DFT results

Compound  Case  Theory  d_min(C_ads-Pt_surf) [Å]  Largest-magnitude change in C-F bond length on adsorption (signed) [Å]
CF2 adsorbed on bare Pt(111)  coverage 0.94 per nm², intact  r²SCAN+rVV10  2.03  0.036